First-principles data

InGaZnO4 (amorphous, low density, 5.53 g/cm³), In atom (neighbours O at 2.05, 2.07, 2.18, 2.19 and 2.23 Å; nearest metal In at 3.14 Å; 2.35 Å from the defect) at an O vacancy (charge +2; the missing O was bonded to 3 In; nearest metals In at 2.3 Å, In at 2.4 Å, In at 3.0 Å, Ga at 3.5 Å and In at 3.6 Å) by r2SCAN (remark: not checked against measurements; a learned potential made the glass; includes a lasting rearrangement of the glass; without the cell's charged background, about 0.2 eV higher per unit of positive charge; with the core hole its sign may differ) → initial-state In 1s core-level binding energy shift relative to the In average in the defect-free film 0.17 eV, ΔE_B(In 1s, initial state) with respect to the same site in the defect-free cell 0.81 eV
amorphous oxide with a metal composition of In:Ga:Zn = 3:2:1, In atom (bonded to 5 O; 3.31 Å from the defect) at an O vacancy (charge +2; the missing O was bonded to 2 In, 1 Ga and 1 Zn; nearest metals Zn at 2.5 Å, In at 2.8 Å, Ga at 2.8 Å, In at 3.3 Å and In at 3.5 Å) by r2SCAN (remark: not checked against measurements; a learned potential made the glass; includes a lasting rearrangement of the glass; without the cell's charged background, about 0.2 eV higher per unit of positive charge; with the core hole its sign may differ) → initial-state In 1s core-level binding energy shift relative to the In average in the defect-free film 0.01 eV, ΔE_B(In 1s, initial state) with respect to the same site in the defect-free cell -0.10 eV
In2O3 in the amorphous state, In atom (bonded to 6 O; 2.54 Å from the defect) at interstitial H (charge -1; as H on metal; nearest metals In at 1.8 Å, In at 2.3 Å, In at 2.5 Å, In at 2.5 Å and In at 3.2 Å) by r2SCAN (remark: not checked against measurements; a learned potential made the glass; usually not the lowest form at this charge; without the cell's charged background, about 0.2 eV higher per unit of positive charge; with the core hole its sign may differ) → initial-state In 1s core-level binding energy shift relative to the In average in the defect-free film -0.35 eV, ΔE_B(In 1s, initial state) with respect to the same site in the defect-free cell 0.24 eV
amorphous In-Ga oxide (In:Ga = 3:1), In atom (bonded to 6 O; 3.46 Å from the defect) at interstitial H (charge -1; as a hydroxyl; nearest metals Ga at 2.4 Å, Ga at 2.5 Å, In at 2.7 Å, Ga at 2.8 Å and In at 3.0 Å) by r2SCAN (remark: not checked against measurements; a learned potential made the glass; it may ionize in a larger cell; metals trap two of the electrons, and in HSE06 such forms are almost never as stable as charge +1; includes a lasting rearrangement of the glass; without the cell's charged background, about 0.2 eV higher per unit of positive charge; with the core hole its sign may differ) → initial-state In 1s core-level binding energy shift relative to the In average in the defect-free film -0.25 eV, ΔE_B(In 1s, initial state) with respect to the same site in the defect-free cell -0.29 eV
amorphous In-Ga-Zn oxide (In:Ga:Zn = 3:1:2), In atom (bonded to 5 O; 3.28 Å from the defect) at interstitial H (charge -1; as H on metal; nearest metals Zn at 1.6 Å, Zn at 1.7 Å, Ga at 3.1 Å, In at 3.3 Å and In at 3.3 Å) by r2SCAN (remark: not checked against measurements; a learned potential made the glass; usually not the lowest form at this charge; without the cell's charged background, about 0.2 eV higher per unit of positive charge; with the core hole its sign may differ) → initial-state In 1s core-level binding energy shift relative to the In average in the defect-free film -0.12 eV, ΔE_B(In 1s, initial state) with respect to the same site in the defect-free cell -0.02 eV
amorphous oxide with a metal composition of In:Ga:Zn = 5:1:3, In atom (bonded to 5 O; 3.89 Å from the defect) at an O vacancy holding one H (charge -1; as H on metal; the missing O was bonded to 1 Ga and 2 Zn; nearest metals In at 1.6 Å, In at 1.8 Å, Zn at 1.9 Å, Zn at 3.5 Å and In at 3.6 Å) by r2SCAN (remark: not checked against measurements; a learned potential made the glass; it may ionize in a larger cell; metals trap two of the electrons, and in HSE06 such forms are almost never as stable as charge +1; without the cell's charged background, about 0.2 eV higher per unit of positive charge; with the core hole its sign may differ) → initial-state In 1s core-level binding energy shift relative to the In average in the defect-free film 0.14 eV, ΔE_B(In 1s, initial state) with respect to the same site in the defect-free cell -0.08 eV
amorphous oxide with a metal composition of In:Ga:Zn = 2:1:1, In atom (bonded to 6 O; 3.92 Å from the defect) at an O vacancy holding one H (charge -1; as H on metal; the missing O was bonded to 3 In and 1 Zn; nearest metals In at 2.0 Å, In at 2.1 Å, Zn at 2.3 Å, In at 2.5 Å and Zn at 3.3 Å) by r2SCAN (remark: not checked against measurements; a learned potential made the glass; it may ionize in a larger cell; metals trap two of the electrons, and in HSE06 such forms are almost never as stable as charge +1; includes a lasting rearrangement of the glass; without the cell's charged background, about 0.2 eV higher per unit of positive charge; with the core hole its sign may differ) → initial-state In 1s core-level binding energy shift relative to the In average in the defect-free film 0.05 eV, ΔE_B(In 1s, initial state) with respect to the same site in the defect-free cell 0.22 eV
amorphous oxide with a metal composition of In:Ga:Zn = 1:1:2, In atom (bonded to 5 O; 2.34 Å from the defect) at an O vacancy (charge +2; the missing O was bonded to 1 In, 1 Ga and 2 Zn; nearest metals Zn at 1.8 Å, In at 2.3 Å, Zn at 2.5 Å, Zn at 3.0 Å and Ga at 3.1 Å) by r2SCAN (remark: not checked against measurements; a learned potential made the glass; includes a lasting rearrangement of the glass; without the cell's charged background, about 0.2 eV higher per unit of positive charge; with the core hole its sign may differ) → initial-state In 1s core-level binding energy shift relative to the In average in the defect-free film 0.11 eV, ΔE_B(In 1s, initial state) with respect to the same site in the defect-free cell 0.04 eV
amorphous oxide with a metal composition of In:Ga:Zn = 2:3:1, In atom (bonded to 6 O; to 5 O without the defect; 3.58 Å from the defect) at an O vacancy holding two H (charge 0; as two H on metals; the missing O was bonded to 2 In, 1 Ga and 1 Zn; nearest metals In at 1.8 Å, Ga at 2.1 Å, Zn at 2.4 Å, In at 2.4 Å and In at 3.4 Å) by r2SCAN (remark: not checked against measurements; a learned potential made the glass; with the core hole its sign may differ) → initial-state In 1s core-level binding energy shift relative to the In average in the defect-free film 0.04 eV, ΔE_B(In 1s, initial state) with respect to the same site in the defect-free cell 0.08 eV
a-InGaO (In:Ga = 1:1), In atom (bonded to 6 O; 2.74 Å from the defect) at an O vacancy (charge +2; the missing O was bonded to 3 In and 1 Ga; nearest metals Ga at 2.0 Å, In at 2.3 Å, In at 2.5 Å, In at 2.7 Å and In at 3.3 Å) by r2SCAN (remark: not checked against measurements; a learned potential made the glass; without the cell's charged background, about 0.2 eV higher per unit of positive charge; with the core hole its sign may differ) → initial-state In 1s core-level binding energy shift relative to the In average in the defect-free film -0.07 eV, ΔE_B(In 1s, initial state) with respect to the same site in the defect-free cell 0.14 eV
amorphous oxide with a metal composition of In:Ga:Zn = 4:2:3, In atom (neighbours O at 2.12, 2.12, 2.22, 2.23 and 2.41 Å; H at 1.78 Å; nearest metal Ga at 3.33 Å; 1.78 Å from the defect) at an O vacancy holding two H (charge 0; as two H on metals; the missing O was bonded to 3 In; nearest metals In at 2.0 Å, In at 2.2 Å, In at 2.3 Å, Ga at 3.0 Å and Zn at 3.1 Å) by r2SCAN (remark: not checked against measurements; a learned potential made the glass; with the core hole its sign may differ) → initial-state In 1s core-level binding energy shift relative to the In average in the defect-free film 0.12 eV, ΔE_B(In 1s, initial state) with respect to the same site in the defect-free cell 0.21 eV
amorphous oxide with a metal composition of In:Ga:Zn = 2:1:3, In atom (bonded to 6 O; 3.92 Å from the defect) at interstitial H (charge -1; as H on metal; nearest metals Zn at 1.6 Å, Zn at 1.9 Å, Zn at 2.1 Å, Zn at 2.3 Å and Zn at 3.0 Å) by r2SCAN (remark: not checked against measurements; a learned potential made the glass; usually not the lowest form at this charge; without the cell's charged background, about 0.2 eV higher per unit of positive charge; with the core hole its sign may differ) → initial-state In 1s core-level binding energy shift relative to the In average in the defect-free film -0.39 eV, ΔE_B(In 1s, initial state) with respect to the same site in the defect-free cell -0.17 eV
amorphous oxide with a metal composition of In:Ga:Zn = 2:2:1, In atom (bonded to 5 O; to 4 O without the defect; 2.96 Å from the defect) at interstitial H (charge -1; as a hydroxyl; nearest metals Zn at 2.6 Å, In at 2.7 Å, In at 2.8 Å, In at 3.0 Å and Ga at 3.2 Å) by r2SCAN (remark: not checked against measurements; a learned potential made the glass; metals trap two of the electrons, and in HSE06 such forms are almost never as stable as charge +1; includes a lasting rearrangement of the glass; without the cell's charged background, about 0.2 eV higher per unit of positive charge; with the core hole its sign may differ) → initial-state In 1s core-level binding energy shift relative to the In average in the defect-free film -0.32 eV, ΔE_B(In 1s, initial state) with respect to the same site in the defect-free cell -0.23 eV
a-InZnO (In:Zn = 1:1), In atom (bonded to 6 O; 2.96 Å from the defect) at interstitial H (charge -1; as a hydroxyl; nearest metals Zn at 2.7 Å, In at 2.7 Å, In at 2.8 Å, Zn at 2.8 Å and In at 3.0 Å) by r2SCAN (remark: not checked against measurements; a learned potential made the glass; it may ionize in a larger cell; metals trap two of the electrons, and in HSE06 such forms are almost never as stable as charge +1; includes a lasting rearrangement of the glass; without the cell's charged background, about 0.2 eV higher per unit of positive charge; with the core hole its sign may differ) → initial-state In 1s core-level binding energy shift relative to the In average in the defect-free film 0.03 eV, ΔE_B(In 1s, initial state) with respect to the same site in the defect-free cell 0.12 eV
amorphous oxide with a metal composition of In:Ga:Zn = 4:1:1, In atom (bonded to 5 O and 1 H; to 6 O without the defect; 2.28 Å from the defect) at an O vacancy holding one H (charge +1; as H on metal; the missing O was bonded to 2 In, 1 Ga and 1 Zn; nearest metals Ga at 2.0 Å, Zn at 2.2 Å, In at 2.4 Å, In at 2.6 Å and In at 2.8 Å) by r2SCAN (remark: not checked against measurements; a learned potential made the glass; without the cell's charged background, about 0.2 eV higher per unit of positive charge; with the core hole its sign may differ) → initial-state In 1s core-level binding energy shift relative to the In average in the defect-free film -0.01 eV, ΔE_B(In 1s, initial state) with respect to the same site in the defect-free cell 0.40 eV
amorphous oxide with a metal composition of In:Ga:Zn = 3:1:1, In atom (bonded to 6 O; 3.33 Å from the defect) at an O vacancy holding one H (charge -1; as H on metal; the missing O was bonded to 3 In; nearest metals In at 1.8 Å, In at 1.9 Å, In at 2.1 Å, Ga at 3.5 Å and In at 3.7 Å) by r2SCAN (remark: not checked against measurements; a learned potential made the glass; it may ionize in a larger cell; metals trap two of the electrons, and in HSE06 such forms are almost never as stable as charge +1; without the cell's charged background, about 0.2 eV higher per unit of positive charge; with the core hole its sign may differ) → initial-state In 1s core-level binding energy shift relative to the In average in the defect-free film 0.12 eV, ΔE_B(In 1s, initial state) with respect to the same site in the defect-free cell 0.04 eV